DFT results

crystal; space group; case; method; remark; net spin magnetization integrated over the cell [μ_B]; highest spin moment of any atom [μ_B]
Hf3TiS5Se3; P3m1, no. 156; substitutional bismuth impurity at the titanium site (Bi_{Ti}), on 1 of 4 sublattice sites; r²SCAN+rVV10; doubtful; 0.387; 0.040
Sn3GeO8; Pmmm, no. 47; neutral tin vacancy (V_{Sn}) (site 2 of 3), 24 atoms/cell; r²SCAN+rVV10; -; 3.998; 0.528
gamma-tin nitride; -; neutral tin vacancy (V_{Sn}) (6-fold site), 28 atoms/cell; GGA-PBE; -; 4; 0.475
In3Ga2As3Sb2; Cm, no. 8; neutral antisite arsenic on the indium sublattice (As_{In}) (next to 1 As and 3 Sb), 30 atoms/cell; GGA-PBEsol; doubtful; 0.222; 0.035